Formula & Symmetry & Case & Functional & Result & experiment \\
\hline
ZrFe3Si2 & C2/m & no spin & r2SCAN & volume 12.8 Å³/atom & - \\
cristobalite-type BPO4 & I-4 & gap: HSE06, wavelength: 589, thickness: 500 & an independent-particle absorption spectrum (r²SCAN, shifted to HSE06's gap) & calculated height of the onset of absorption above the band gap 0.98 eV; refractive index at 589 nm 1.59; birefringence at 589 nm 0.013 & refractive index = 1.597 (high-cristobalite type, at 589 nm, mean index), size of the birefringence = 0.0052 (at 1014 nm) \\
Lu2ZnS4 & Pnma & - & DD-r²SCANH with spin-orbit coupling & calculated band gap 3.80 eV & band gap = 3.7 eV (olivine type) \\
CdGaSbTe & Pca21 & (100) surface & r²SCAN+rVV10 & surface energy 0.45 J/m2 & - \\
In2Si2O7 & C2/m & - & HSE06 with spin-orbit coupling where it matters, over all directions & mean electron effective mass 0.39 m_e & - \\
Sc$_{3}$VO$_{6}$ & Ia$\bar{3}$ & - & HSE06, on the structure from r²SCAN+U & electronic permittivity 4.10 & - \\
Sr$_{3}$GaN$_{3}$ & P6$_{3}$/m & - & r²SCAN+rVV10 & net magnetic moment 0.00 μB/atom & - \\
NbCrGe & P$\bar{6}$2m & - & PBEsol & shear modulus 105 GPa; Young's modulus 271 GPa & - \\